Calculated properties

| Crystal | Symmetry | System | Functional | Remark | Result | observed |
|---|---|---|---|---|---|---|
| ordered Ga$_{0.5}$Al$_{0.5}$P | #10 | (001) facet, 19.4 Å film | DFT (LDA) | doubtful: it includes the strain energy of another functional's geometry | surface energy γ 0.59 J m-2 | - |
| K2Po | Fm-3m | (111) surface, 14.3 Å film | DFT-HSE06 | - | surface energy γ 0.13 J m-2 | - |
| Ga1 Pt4 Sr2 Zn3 | #21 | copper at the platinum position (Cu$_\text{Pt}$) (site 1 of 3), 1 in 12 | DFT-r2SCAN | - | D(E) averaged from about 0.4 eV below to about 0.4 eV above E$_{F}$ 0.359 states/eV per atom | - |
| Ge1 La4 Te3 | #65 | selenium at the tellurium position (Se$_\text{Te}$) (site 2 of 2), 1 in 12 | SG4 | - | D(E) averaged from about 0.4 eV below to about 0.4 eV above E$_{F}$ 0.472 states/eV per atom | - |
| Pb4CdTe5 | C2/m | - | r2SCAN+SOC | - | theoretical E$_{g}$^dir 0.271 eV | - |
| Au1 Mn2 N1 | #166 | (11$\bar{2}$0) facet, 7.2 Å film | HISS | doubtful: this k-mesh is coarse for a metal | E$_{vac}$ − E$_{F}$ 4.00 eV | - |
| Ca2 F8 Rh1 | #12 | (001) facet, 12.7 Å film | DFT-r2SCAN | - | surface energy γ 0.51 J m-2 | - |
| La1 N1 Ni2 P1 | #63 | - | MACE-MPA-0 (machine-learned potential) | - | θ$_{D}$^el 403.5 K | - |
| Hf1 S1 | #109 | (110) facet, 11.9 Å film | HSEsol | - | electron affinity (EA) 2.74 eV | - |
| Al2 Ga6 N1 P7 | #6 | neutral aluminum on the phosphorus site (Al$_\text{P}$) (site 3 of 7), 32-atom cell, from the pure elements | SevenNet-l3i5 (machine-learned potential) | - | E$_{form}$ 2.24 eV | - |
| Mg1 Zn2 | #15 | (001) facet, 4.8 Å film | DFT-PBEsol | - | surface energy γ 0.64 J m-2 | - |
| Mn1 Ni5 | #65 | (010) facet, 10.5 Å film | DFT-PBEsol | - | total magnetic moment per atom 0.93 μB/atom | - |
| In4 Pd1 Zn1 | #123 | aluminum at the indium position (Al$_\text{In}$), 1 in 16 | DFT-r2SCAN | - | D(E) averaged from about 0.4 eV below to about 0.4 eV above E$_{F}$ 0.308 states/eV per atom | - |
| ordered Hf$_{0.75}$Zr$_{0.25}$S$_{1.25}$Se$_{0.75}$ | #156 | neutral sulfur on the selenium site (S$_\text{Se}$) (site 3 of 3), 36-atom cell, from the pure elements | DFT-PBEsol | doubtful: it includes the strain energy of another functional's geometry | E$_{form}$ -0.47 eV | - |
| Ge6 S3 Se2 Te1 | #8 | - | DFT-r2SCAN | doubtful: it relaxed to a cell whose proportions differ from the given one's by over 8% | formation energy per atom -0.17 eV/atom | - |
| ordered Sc$_{2}$AgIn$_{0.5}$Al$_{0.5}$ | #166 | neutral indium on the silver site (In$_\text{Ag}$), 32-atom cell | r2SCAN+SOC | - | D(E) averaged from about 0.4 eV below to about 0.4 eV above E$_{F}$ 0.716 states/eV per atom | - |
| Au1 Cu2 Sn3 | #164 | neutral oxygen in an interstitial position (O$_\text{i}$), 36-atom cell, from the pure elements | SevenNet-0 (machine-learned potential) | - | E$_{form}$ -0.63 eV | - |
| Mn1 O6 Sr2 Zr1 | #225 | - | TASK | not the ground state | maximum site-projected spin moment 3.010 μB | - |
| C1 S1 Y2 | #166 | - | DFT-HSE06 | - | theoretical maximum bandgap in the neighbourhood of the Fermi energy 0.442 eV; theoretical E$_{gap}$ (HOMO-LUMO) 0.442 eV | - |
| diamond (C) | - | substitutional nickel impurity (Ni$_\text{C}$), 1 in 54 | DFT-HSE06 | doubtful | theoretical maximum bandgap in the neighbourhood of the Fermi energy 1.927 eV; net spin magnetization integrated over the cell 0.250 μB; maximum site-projected spin moment 0.133 μB | C (diamond, Fd-3m): band gap = 5.47 eV (undoped) |
| Nb1 Sb1 Ti2 | - | slab cut parallel to the (110) plane, about 10 Å thick (on the ordered crystal's own axes), with Bi for the outermost Sb | TM | - | theoretical bandgap 0.00 eV | - |
| chalcopyrite CuGaSe$_{2}$ | - | hafnium at the gallium position (Hf$_\text{Ga}$), 25% Hf | DFT-r2SCAN | - | net spin magnetization integrated over the cell 0.952 μB; maximum site-projected spin moment 0.430 μB | - |
| Bi1 Cs1 S1 Te1 | #160 | neutral vacant sulfur site (Va$_\text{S}$), 28-atom cell, from the pure elements | vdW-DF2 | - | E$_{form}$ 2.44 eV | - |
| Au1 Bi2 Y1 | - | slab cut parallel to the (101) plane, about 8 Å thick ({112} on the underlying tetragonal axes), with Sb for the outermost Bi | DFT-PBEsol | - | D(E) averaged from about 0.2 eV below to about 0.2 eV above E$_{F}$ 0.470 states/eV per atom | - |
| Mg3RhGa2 | Immm | (001) surface, 7.7 Å film | BEEF-vdW | - | E$_{vac}$ − E$_{F}$ 3.77 eV | - |
| 5H-CaAlSi | P-6m2 | Cd substituting for Ca (site 3 of 3), 1 in 15 | DFT-r2SCAN | - | a 4.180 Å; c lattice constant 22.01 Å; doped-site bond distance d$_{avg}$, averaged over the 12 nearest neighbours 3.230 Å; lattice volume change on a per-atom basis -0.035 % | - |
| Ag1 Al1 Au1 Y1 | #216 | (110) facet, 4.8 Å film | DFT-PBEsol | - | theoretical bandgap 0.00 eV | - |
| In2 Lu1 Ni1 | #63 | - | DFT-PBEsol | - | D(E) averaged from about 0.4 eV below to about 0.4 eV above E$_{F}$ 0.426 states/eV per atom; G$_{VRH}$ 44.67 GPa; isotropic Young's modulus in the Voigt–Reuss–Hill (VRH) scheme 116.0 GPa; highest phonon frequency at q = 0 for the cell used in the calculation 208.2 cm-1; Hill-averaged Poisson ratio 0.298; polycrystalline longitudinal elastic wave velocity v$_{l}$ 3.960 km/s | - |
| ordered Hf$_{0.75}$Zr$_{0.25}$IrSb | #111 | - | HSE12s+SOC | - | volume 21.1 Å³/atom | - |
| Rb1 S4 Tl1 Y2 | #187 | (11$\bar{2}$0) facet, 8.0 Å film | DFT-HSE06 | - | theoretical E$_{g}$^dir 3.279 eV | - |
| Pt1 S2 Se2 Ti1 | #6 | - | r2SCAN+rVV10 | - | a 5.884 Å; unit-cell parameter b 3.546 Å; c lattice constant 5.920 Å | - |
| Ca1 Ni1 Si2 | #63 | - | DFT-PBEsol | - | volume 16.4 Å³/atom | - |